First-principles data

| Formula | Symmetry | System | measured | Theory | Result |
|---|---|---|---|---|---|
| ordered Sn0.625Ge0.375 | P-43m, cubic | - | - | PBEsol | lattice constant a 6.223 angstrom; ρ 5.593 g/cm^3; average nearest-neighbor distance 2.681 angstrom; shortest center-to-vertex distance in the Sn coordination polyhedron 2.668 angstrom; longest center-to-vertex distance in the Sn coordination polyhedron 2.778 angstrom |
| WMoO6 | Imma | +1.5% uniaxial strain along [010] | - | r²SCAN | lattice constant a 7.496 angstrom; length of lattice vector b 7.599 angstrom; lattice constant c 7.975 angstrom; ρ 5.494 g/cm^3; average nearest-neighbor distance 1.819 angstrom; shortest center-to-vertex distance in the Mo coordination polyhedron 1.723 angstrom |
| wurtzite InN | P63mc, hexagonal | ε_biax = -1.5% in the (11-20) plane | unstrained InN (wurtzite, P63mc): a = 3.545, c = 5.703 Å (298 K), density 6.88 g/cm³ (300 K) | PBEsol | lattice constant a 3.512 angstrom; lattice constant c 5.630 angstrom; ρ 7.012 g/cm^3; average nearest-neighbor distance 2.145 angstrom; shortest center-to-vertex distance in the In coordination polyhedron 2.145 angstrom; longest center-to-vertex distance in the In coordination polyhedron 2.153 angstrom |
| BrCu | Pa-3, cubic | - | BrCu (F-43m): density 5.05 g/cm³ | PBEsol | lattice constant a 6.775 angstrom; ρ 6.128 g/cm^3; average nearest-neighbor distance 2.430 angstrom; min. NN distance for Cu 2.430 angstrom |
| CdI2-type NiO2 | - | ε_biax = +1.5% in the (0001) plane | - | PBE+D3(BJ) | lattice constant a 2.861 angstrom; ρ 4.914 g/cm^3; average nearest-neighbor distance 1.893 angstrom; shortest center-to-vertex distance in the O coordination polyhedron 1.893 angstrom; longest center-to-vertex distance in the O coordination polyhedron 1.893 angstrom |
| Cl6LuY | C2, monoclinic | under uniaxial strain of +1% in the [100] direction | - | PBE+D3(BJ) | lattice constant a 6.836 angstrom; length of lattice vector b 11.62 angstrom; lattice constant c 6.380 angstrom; ρ 3.342 g/cm^3; average nearest-neighbor distance 2.601 angstrom; shortest center-to-vertex distance in the Cl coordination polyhedron 2.594 angstrom |
| GaO7VZn4 | C2/c, monoclinic | - | - | PBE+U | lattice constant a 3.257 angstrom; length of lattice vector b 5.668 angstrom; lattice constant c 33.25 angstrom; interaxial angle β in the conventional cell 90.10 deg |
| cadmoselite (CdSe) | - | - | a = 4.31 Å (hP4), density 5.74 g/cm³ (300 K) | PBE | lattice constant a 4.388 angstrom; lattice constant c 7.160 angstrom; ρ 5.325 g/cm^3; average nearest-neighbor distance 2.685 angstrom; shortest center-to-vertex distance in the Se coordination polyhedron 2.685 angstrom; longest center-to-vertex distance in the Se coordination polyhedron 2.691 angstrom |
| Hf3TaS3Se5 | - | sheet | - | LDA | lattice constant a 3.553 angstrom; length of lattice vector b 12.32 angstrom; average nearest-neighbor distance 2.526 angstrom; out-of-plane distance between the outermost atoms 3.272 angstrom; shortest center-to-vertex distance in the Se coordination polyhedron 2.574 angstrom; longest center-to-vertex distance in the Se coordination polyhedron 2.645 angstrom |
| SnWO5 | I4mm | at 20 GPa | - | PBEsol | lattice constant a 5.261 angstrom; lattice constant c 7.417 angstrom; ρ 6.189 g/cm^3; average nearest-neighbor distance 1.811 angstrom; shortest center-to-vertex distance in the Sn coordination polyhedron 1.931 angstrom; longest center-to-vertex distance in the Sn coordination polyhedron 1.955 angstrom |
| Ti2CN | R-3m | - | - | PBEsol | lattice constant a 3.004 angstrom; lattice constant c 14.74 angstrom; ρ 5.266 g/cm^3; average nearest-neighbor distance 2.123 angstrom |
| Hf4PtSi3 | Pm, monoclinic | ε_biax = +4.5% in the (001) plane | - | PBE | lattice constant a 5.553 angstrom; length of lattice vector b 3.982 angstrom; lattice constant c 6.764 angstrom; ρ 11.03 g/cm^3; average nearest-neighbor distance 2.668 angstrom; shortest center-to-vertex distance in the Hf coordination polyhedron 2.757 angstrom |
| CuRuTaTi | F-43m, cubic | at 6 GPa | - | PBE | lattice constant a 6.184 angstrom; ρ 11.05 g/cm^3; average nearest-neighbor distance 2.678 angstrom; shortest center-to-vertex distance in the Cu coordination polyhedron 2.678 angstrom; longest center-to-vertex distance in the Cu coordination polyhedron 2.678 angstrom; volumetric strain -2.883 % |
| ordered Sn1.5Ge1.5N4 | R-3m, rhombohedral | ε_biax = +1.5% in the (0001) plane | - | PBEsol | lattice constant a 6.189 angstrom; lattice constant c 15.02 angstrom; ρ 6.859 g/cm^3; average nearest-neighbor distance 2.055 angstrom; shortest center-to-vertex distance in the Ge coordination polyhedron 2.034 angstrom; longest center-to-vertex distance in the Ge coordination polyhedron 2.079 angstrom |
| N5Nb4Ti | I4/mmm, tetragonal | - | - | r²SCAN | lattice constant a 3.080 angstrom; lattice constant c 22.16 angstrom; ρ 7.735 g/cm^3; average nearest-neighbor distance 2.149 angstrom; shortest center-to-vertex distance in the N coordination polyhedron 2.048 angstrom; longest center-to-vertex distance in the N coordination polyhedron 2.285 angstrom |
| ordered MnZr0.5Ti0.5O3 | R3, rhombohedral | - | - | PBEsol | lattice constant a 5.239 angstrom; lattice constant c 14.14 angstrom; ρ 5.113 g/cm^3; average nearest-neighbor distance 1.986 angstrom |
| Ge5Ho2Ni3 | Ibam, orthorhombic | - | - | PBE | lattice constant a 9.748 angstrom; length of lattice vector b 11.55 angstrom; lattice constant c 5.878 angstrom |
| HfO3Sr | P4/mbm, tetragonal | - | HfO3Sr (orthorhombic perovskite, Pnma): density 7.6 g/cm³ | r²SCAN | lattice constant a 5.739 angstrom; lattice constant c 4.137 angstrom; ρ 7.657 g/cm^3; average nearest-neighbor distance 2.181 angstrom; shortest center-to-vertex distance in the Sr coordination polyhedron 2.637 angstrom; longest center-to-vertex distance in the Sr coordination polyhedron 2.869 angstrom |
| AuCrTe2 | P-3m1 | - | - | PBE | lattice constant a 4.332 angstrom; lattice constant c 5.874 angstrom; ρ 8.772 g/cm^3; average nearest-neighbor distance 2.845 angstrom |
| PtNiTe2 | R3m | +0.8% biaxial strain in the (0001) plane | - | PBEsol | lattice constant a 3.900 angstrom; lattice constant c 18.98 angstrom; ρ 10.14 g/cm^3; average nearest-neighbor distance 2.537 angstrom; shortest center-to-vertex distance in the Pt coordination polyhedron 2.583 angstrom; longest center-to-vertex distance in the Pt coordination polyhedron 2.608 angstrom |
| ordered Mg0.4Zn0.6O | C2/m, monoclinic | - | - | PBE | lattice constant a 9.613 angstrom; length of lattice vector b 4.296 angstrom; lattice constant c 6.799 angstrom; ρ 5.413 g/cm^3; average nearest-neighbor distance 2.127 angstrom; interaxial angle β in the conventional cell 134.8 deg |
| CHgOSn | R3m, rhombohedral | - | - | r²SCAN | lattice constant a 3.577 angstrom; lattice constant c 18.04 angstrom; ρ 8.655 g/cm^3; average nearest-neighbor distance 2.088 angstrom |
| Ge2SeTe | R-3m | - | - | PBEsol | lattice constant a 4.053 angstrom; lattice constant c 19.78 angstrom; ρ 6.229 g/cm^3; average nearest-neighbor distance 2.832 angstrom |
| F5InOSb | C2/m, monoclinic | - | - | PBEsol | lattice constant a 9.367 angstrom; length of lattice vector b 7.068 angstrom; lattice constant c 8.379 angstrom; ρ 4.553 g/cm^3; average nearest-neighbor distance 1.983 angstrom; interaxial angle β in the conventional cell 113.9 deg |
| Ga8N5P3 | P3m1 | +3% biaxial strain in the (0001) plane | - | PBE | lattice constant a 3.569 angstrom; lattice constant c 22.52 angstrom; ρ 4.817 g/cm^3; average nearest-neighbor distance 2.075 angstrom; shortest center-to-vertex distance in the P coordination polyhedron 2.270 angstrom; longest center-to-vertex distance in the P coordination polyhedron 2.391 angstrom |
| ordered Hf0.25Ti0.75Si | Pm, monoclinic | - | - | r²SCAN | lattice constant a 5.060 angstrom; length of lattice vector b 3.667 angstrom; lattice constant c 6.612 angstrom; ρ 5.880 g/cm^3; average nearest-neighbor distance 2.500 angstrom; interaxial angle β in the conventional cell 90.50 deg |
| Se4SnW | Pmn21, orthorhombic | - | - | rev-vdW-DF2 | lattice constant a 3.586 angstrom; length of lattice vector b 6.923 angstrom; lattice constant c 11.86 angstrom; ρ 6.975 g/cm^3; average nearest-neighbor distance 2.553 angstrom |
| Mo2TaW3 | Cm, monoclinic | under uniaxial strain of -2% in the [010] direction | - | r²SCAN | lattice constant a 9.618 angstrom; length of lattice vector b 4.423 angstrom; lattice constant c 5.545 angstrom; ρ 15.95 g/cm^3; average nearest-neighbor distance 2.721 angstrom; shortest center-to-vertex distance in the Mo coordination polyhedron 2.723 angstrom |
| CPbSSn | R3m, rhombohedral | - | - | rev-vdW-DF2 | lattice constant a 3.671 angstrom; lattice constant c 24.98 angstrom; ρ 6.321 g/cm^3; average nearest-neighbor distance 2.413 angstrom |
| ordered In0.75Ga0.25As | R3m, rhombohedral | - | - | PBE | lattice constant a 4.301 angstrom; lattice constant c 42.21 angstrom; ρ 5.258 g/cm^3; average nearest-neighbor distance 2.606 angstrom |
| ordered W0.25Mo0.75S2 | Pmm2, orthorhombic | ε_biax = -2.4% in the (010) plane | - | PBE+D3(BJ) | lattice constant a 3.074 angstrom; length of lattice vector b 12.19 angstrom; lattice constant c 5.324 angstrom; ρ 6.064 g/cm^3; average nearest-neighbor distance 2.385 angstrom; shortest center-to-vertex distance in the W coordination polyhedron 2.386 angstrom |
| ordered In0.75Ga0.25Sb0.25As0.75 | Pmm2, orthorhombic | - | - | r²SCAN | lattice constant a 4.310 angstrom; length of lattice vector b 4.335 angstrom; lattice constant c 12.26 angstrom; ρ 5.514 g/cm^3; average nearest-neighbor distance 2.618 angstrom; shortest center-to-vertex distance in the As coordination polyhedron 2.533 angstrom |